DFT results

I$_{\mathrm{i}}^{×}$ in AlIO$_{6}$Ra in #149 (27-atom cell) was studied in DFT (PBEsol) (remark: doubtful: the cell's symmetry or starting geometry may have kept it from a lower structure), where its total spin moment m$_{s}$ of the cell equals 1 Bohr magnetons and its largest on-site spin moment equals 0.404 Bohr magnetons.

F$_{\mathrm{i}}^{×}$ in AgF$_{6}$FrGe in #149 (27-atom cell) was studied in TASK, where its total spin moment m$_{s}$ of the cell equals 0.995 Bohr magnetons and its largest on-site spin moment equals 0.333 Bohr magnetons.

Va$_{\mathrm{O}}^{×}$ (next to 2 Co, 1 Fe and 1 Ni) in CoFeNiO$_{4}$ in #74 (28-atom cell) was studied in r2SCAN meta-GGA (remark: doubtful: the run may have ended in a false, metastable or unconverged electronic or spin state), where its total spin moment m$_{s}$ of the cell equals 32 Bohr magnetons.

Si$_{\mathrm{Tl}}$ in Cs$_{2}$F$_{6}$NaTl in #225 (1 in 4) was studied in TASK (remark: doubtful), where its total spin moment m$_{s}$ of the cell equals 1.006 Bohr magnetons.

Y substituting for Zr in BaZrO3 in I4/mcm (1 in 8) was studied in r2SCAN meta-GGA, where its total spin moment m$_{s}$ of the cell equals 0.999 Bohr magnetons and its largest on-site spin moment equals 0.070 Bohr magnetons.

Ti substituting for Bi in YCd2BiO6 in R3 (1 in 4) was studied in MS1, where its total spin moment m$_{s}$ of the cell equals 1 Bohr magnetons and its largest on-site spin moment equals 0.191 Bohr magnetons.

Within DFT (PBEsol), Va$_{\mathrm{P}}^{×}$ (site 1 of 4) in AsIn$_{6}$NP$_{4}$ in #156 (36-atom cell) (remark: doubtful) is found to have a total spin moment m$_{s}$ of the cell of 0.107 Bohr magnetons and a largest on-site spin moment of 0.010 Bohr magnetons.

Cd$_{\mathrm{Cu}}$ in Ba$_{2}$BiCuO$_{6}$ in #139 (1 in 4) was studied in MS-PBEl (remark: doubtful), where its total spin moment m$_{s}$ of the cell equals 0.001 Bohr magnetons and its largest on-site spin moment equals 0.001 Bohr magnetons.

Within TASK, Se$_{\mathrm{N}}$ (5-fold site) in IN$_{3}$Rb$_{2}$ in #127 (1 in 12) is found to have a total spin moment m$_{s}$ of the cell of 0.999 Bohr magnetons and a largest on-site spin moment of 0.331 Bohr magnetons.

Va$_{\mathrm{O}}^{×}$ (next to 1 Nb and 2 Ni) in NbNiO$_{4}$ in #109 (36-atom cell) was studied in SOGGA11, where its total spin moment m$_{s}$ of the cell equals 7.952 Bohr magnetons and its largest on-site spin moment equals 1.221 Bohr magnetons.

Within DFT-LDA, a neutral Cl interstitial in Na3InCl6 in R3 (30-atom cell) is found to have a total spin moment m$_{s}$ of the cell of 1 Bohr magnetons and a largest on-site spin moment of 0.382 Bohr magnetons.

Vanadium replacing Sb in Sb$_{2}$Se$_{2}$Te in #166 (1 in 14) was studied in BEEF-vdW, where its total spin moment m$_{s}$ of the cell equals 2 Bohr magnetons and its largest on-site spin moment equals 2.092 Bohr magnetons.

Nb$_{\mathrm{Co}}^{×}$ in double perovskite CoNbO$_{6}$Sr$_{2}$ in #225 (40-atom cell) was studied in r2SCAN+rVV10, where its total spin moment m$_{s}$ of the cell equals 10 Bohr magnetons and its largest on-site spin moment equals 2.780 Bohr magnetons.

Within r2SCAN+D3(BJ)-ATM, Ga$_{\mathrm{C}}$ in CN$_{2}$Zn in #5 (1 in 8) is found to have a total spin moment m$_{s}$ of the cell of 1 Bohr magnetons and a largest on-site spin moment of 0.623 Bohr magnetons.

Within r2SCAN meta-GGA, N$_{\mathrm{O}}$ (site 1 of 2) in GaLiMn$_{2}$O$_{6}$ in #146 (16.7% N) (remark: doubtful) is found to have a total spin moment m$_{s}$ of the cell of 5 Bohr magnetons and a largest on-site spin moment of 2.628 Bohr magnetons.

Va$_{\mathrm{Ca}}^{×}$ (site 2 of 3) in As$_{4}$Ca$_{5}$P$_{4}$ in #12 (26-atom cell) was studied in r2SCAN meta-GGA, where its total spin moment m$_{s}$ of the cell equals 2 Bohr magnetons and its largest on-site spin moment equals 0.206 Bohr magnetons.